methyl-terminated amorphous SiO2 with residual OH (2.8 Si-CH3 and 1.4 OH per nm²), a model of SiOCH, reaction Hthd → thd* + H* (by O-H scission, opening one of the surface's Si-O bonds; Hthd = 2,2,6,6-tetramethyl-3,5-heptanedione (enol)), 1.45 nm² cell | r²SCAN+rVV10 (remark: not checked against measurements; one patch of a glass that a learned potential made; the slab may have a lower form) | E(adsorbed products) − E(separated reactants): -0.03 eV
gas-phase reaction [BMe2I]2 → 2 BMe2I | CCSD(T)//PBE0-D3(BJ) (remark: not checked against measurements) | Δ_dissH(298 K): 12.7 kJ mol⁻¹
gas-phase reaction Bi(vinyl)3 → BiH(vinyl)2 + C2H2 | r²SCAN-D4//PBE0-D3(BJ) (remark: not checked against measurements; the program warned about an electronic state; a lower saddle may have been missed) | one-step enthalpy of the transition state relative to the reactants at 298 K: 246.1 kJ mol⁻¹
bare W(110) versus amorphous Si3N4 with 4.3 NH2 and 4.3 NH per nm², initial uptake of SiH3(NSi2H6) after the inhibitor aniline (100 Pa; a full layer wherever it stays), precursor at 10 Pa | transition-state theory on optB88-vdW//r²SCAN+rVV10 (no better than guessing on published processes) (remark: r2SCAN+rVV10 missed its lab check on sticking probabilities; first steps on ideal surfaces, not a film's selectivity; one patch of a glass that a learned potential made; the slab has a lower form; this approach missed its lab check on selectivity; uptake on Si3N4 may be too low; uptake on W(110) is rough) | log10 of the relative uptake rate on W(110) versus Si3N4 at 150 °C: 8.4 | log10 of the relative uptake rate on W(110) versus Si3N4 at 250 °C: 7.8 | log10 of the relative uptake rate on W(110) versus Si3N4 at 350 °C: 7.4